Compound; Symmetry; Case; Theory; Remark; log10 of the vacancy concentration per host atom required to trap 50% of the N at 100 °C; log10 of the vacancy concentration per host atom required to trap 50% of the N at 400 °C; log10 of the vacancy concentration per host atom required to trap 50% of the N at 800 °C
Ta2C; P-3m1; one N atom captured by the Ta monovacancy; RPBE on rescaled r2SCAN geometries; not checked against measurements; -17.9; -10.3; -6.8